Computed values

Crystal & Symmetry & Theory & Result \\
\hline
MnFe2Ga3 & Cmmm & DFT-r2SCAN & dNN(Fe–Fe) 2.60 Å; dNN(Fe–Ga) 2.63 Å; dNN(Mn–Ga) 2.65 Å \\
TiAl₂Si & I4/mmm & DFT-r2SCAN & dNN(Al–Al) 2.63 Å; dNN(Ti–Si) 2.63 Å \\
Cs₂Cu₃NiF₁₀ & P1̄ & r2SCAN+U & dNN(Cu–F) 1.85 Å; dNN(Ni–F) 1.98 Å; dNN(Cs–F) 2.88 Å \\
Cs₂CoO₃ & Cmce & r2SCAN+U & dNN(Co–O) 1.75 Å; dNN(Cs–O) 3.03 Å \\